Simulation summary

* InGaZnO4 with an amorphous structure, O atom (of a hydroxyl; neighbours Ga at 1.88 Å (which has 4 O), Zn at 2.27 Å (5 O); H at 0.983 Å; 0.98 Å from the defect) at interstitial H (charge -1; as a hydroxyl; nearest metals Zn at 2.2 Å, Ga at 2.4 Å, Ga at 2.6 Å, In at 2.7 Å and Ga at 3.1 Å): LAK ΔSCF on r2SCAN geometries (remark: a learned potential made the glass; the structure isn't a minimum in HSE06; metals trap two of the electrons, and in HSE06 such forms are almost never as stable as charge +1; includes a lasting rearrangement of the glass; without the cell's charged background, about 0.2 eV higher per unit of positive charge) O 1s BE shift vs. mean O BE of the defect-free film 1.32 eV
* α-cristobalite SiO2(101) with 2.4 OSiMe3 and 2.4 OH per nm², O atom (in C5H10O2; bonded to C, and to Si of the surface) of reacted tBuCOOH (turned into C6H13O2 (with CH3 from the slab, on Si)), coverage 0.61 per nm²: HSE06 ΔSCF on r2SCAN+rVV10 geometries (remark: not checked against measurements; one of several forms of this termination; other products may be lower) core-level O 1s binding-energy shift (relative to O bonded to C in gaseous tBuCOOH) -0.90 eV